Computed values

Calculations on HNEt2 adsorbed on bare Co(0001) (coverage 1.19 per nm², intact) with r2SCAN+rVV10 yield a Q_Bader(adsorbate), net of 0.05 e, a change in work function on adsorption (ΔΦ) of -1.43 eV and a size of the Hirshfeld-partitioned spin moment on the adsorbed species of 0.06 Bohr magnetons.
Calculations on a K-for-Ga substitution (K_Ga) in wurtzite gallium mononitride (net spin 0 μB at charge +2 and 1 μB at charge +1) with HISS (remark: the spin is unsure; may be a broken-symmetry spin state; such values missed their lab check) yield an emission FWHM at 0 K for electron capture in charge state +2 of 0.42 eV.